Computed values

HSE06 hybrid DFT predicts that Cd3 Sn1 Te4 (Pm-3m, cubic) (remark: doubtful: it includes the strain energy of another functional's geometry) has a mixing energy relative to SnTe and CdTe in the Fm-3m structure of -11.04 meV per atom.

rMS-RPBEl gives Cd1 Sn1 Te2 (P4/mmm, tetragonal) (remark: doubtful) a mixing energy relative to SnTe and CdTe in the Fm-3m structure of -9.615 meV per atom.